Ag2ZnSiO4 (#7) by HSE06 => static dielectric constant 9.3
BaAu2GeSe4 (I222) by r2SCAN+rVV10 => static dielectric constant 13.0